{"formula": "zincblende Al0.67Sc0.33N with 8.33% of the cations replaced by Zn and 8.33% of the anions by O", "case": "σ = 0, single SQS configuration, Al28Sc16Zn4N44O4", "xc": "r²SCAN+rVV10", "volume per cation site [Å³]": 23.45}